PBE+D3(BJ) run on NbWS3Se (P3m1), antimony substituting for tungsten, on 1 of 4 sublattice sites finished: substitution energy = 4.29 eV
r2SCAN run on BaSrNb2O6 (P4/mmm) finished: volume = 13.5 Å³/atom
HSE06 run on AlGaN2 (P4/mmm) finished: theoretical band gap = 2.53 eV
WC run on NbSi2 (niobium disilicide), (0001)-oriented film, ~9 Å thick, outermost Nb replaced by Ta finished: theoretical band gap = 0.00 eV